Computed values

Q: What does r2SCAN ΔSCF on r2SCAN+rVV10 geometries give for a Ru atom (bonded to 7 C, and to 2 Al and Ru of the surface) of intact adsorbed (2,4-dimethylpentadienyl)(ethylcyclopentadienyl)ruthenium on clean (110)-oriented RuAl surface (surface concentration Γ = 1.00 nm⁻²) (remark: not checked against measurements; partly dissociated, with a bond stretched by over 18%; less sure for a transition metal in a compound)?
A: The core-level Ru 3d5/2 binding-energy shift (relative to Ru bonded to 10 C in gaseous Ru(EtCp)(dmpd), after adding the adsorbate-free surface's work function) is -1.01 eV, the initial-state part of the Ru 3d5/2 shift (relative to Ru bonded to 10 C in gaseous Ru(EtCp)(dmpd), after adding the adsorbate-free surface's work function) is 1.84 eV and the final-state (screening) part of the Ru 3d5/2 shift (relative to Ru bonded to 10 C in gaseous Ru(EtCp)(dmpd), after adding the adsorbate-free surface's work function) is -2.85 eV.